Computed values

When the gas-phase dissociative electron attachment e⁻ + PMe2(NHtBu) → PMe(NHtBu) + CH3⁻ is calculated with CCSD(T)//ωB97X-D3(BJ) (remark: not checked against measurements), the thermochemical threshold energy at 0 K is 2.89 eV.
We ran PBE0-D3(BJ)//ωB97X-D3(BJ) on the gas-phase ion-pair formation e⁻ + HfCl3(hmds) → HfCl2(hmds)⁺ (rearranged) + Cl⁻ + e⁻ (hmds: bis(trimethylsilyl)amido) (remark: not checked against measurements) and found that its thermochemical threshold energy at 0 K is 7.05 eV.
When the gas-phase dissociative ionization e⁻ + ZrCl3(dmae) → ZrCl2(dmae)⁺ + Cl + 2 e⁻ (dmae: 2-dimethylaminoethoxo) is calculated with ωB97M-V//ωB97X-D3(BJ) (remark: not checked against measurements), the thermochemical threshold energy at 0 K is 10.65 eV.
We ran r2SCAN-D4//ωB97X-D3(BJ) on the gas-phase dissociative ionization e⁻ + WO2(NMe2) → WO2 + NMe2⁺ (rearranged) + 2 e⁻ (remark: not checked against measurements) and found that its thermochemical threshold energy at 0 K is 10.25 eV.
When the gas-phase dissociative ionization e⁻ + AsMe2(OiPr) → AsMe2 + OiPr⁺ (rearranged) + 2 e⁻ is calculated with B2GP-PLYP-D3(BJ)//ωB97X-D3(BJ) (remark: not checked against measurements), the thermochemical threshold energy at 0 K is 8.76 eV.
We ran CCSD(T)//ωB97X-D3(BJ) on the gas-phase dissociative ionization e⁻ + AuMe(PF3) → AuMe⁺ + PF3 + 2 e⁻ (remark: not checked against measurements) and found that its thermochemical threshold energy at 0 K is 10.90 eV.
We ran CCSD(T)//ωB97X-D3(BJ) on the gas-phase dissociative ionization e⁻ + LaPhCl2 → LaCl2⁺ + Ph + 2 e⁻ (remark: not checked against measurements) and found that its thermochemical threshold energy at 0 K is 9.39 eV.
When the gas-phase dissociative electron attachment e⁻ + MgCp(CF3) → Mg(CF3) + Cp⁻ is calculated with PBE0-D3(BJ)//ωB97X-D3(BJ) (remark: not checked against measurements), the thermochemical threshold energy at 0 K is 1.77 eV.